r2SCAN run on ZrCuAl (P-62m), (10-10) surface, 5.7 Å film finished: mean nearest-neighbour distance = 2.531 Å, slab thickness between the outermost nuclei = 4.316 Å, shortest interatomic distance = 2.481 Å
PBEsol run on hexagonal Ta₂NbN₃ (P6̄, hexagonal), zirconium atom occupying a tantalum lattice site (ZrTa) (3-fold site), substituted fraction x = 1/12 finished: density of states within about 0.4 eV of the Fermi energy = 0.097 states/eV per atom
PET-OMat-S (machine-learned potential) run on tetragonal LaPd₄Sn₂ (I4/mcm, tetragonal) finished: lowest zone-centre optic mode frequency (negative when imaginary) = -29.00 cm-1
rVV10 run on orthorhombic NpI₃ (Cmcm, orthorhombic), two-dimensional (2D) nanosheet, 2L finished: calculated VBM–CBM gap = 0.50 eV